HSE06@PBE gives a (111) slab of antifluorite Mg2Si (d_slab = 14.6 Å) a calculated smallest direct gap of 1.760 eV. In the lab, bulk Mg2Si (fluorite, Fm-3m) shows a smallest direct gap of 2.1 eV (Γ15 to Γ1 transition, from optical spectra). PET-OMAD-S (machine-learned potential) predicts that Nb2CN (Imm2) has an energy of formation of -0.85 eV per atom.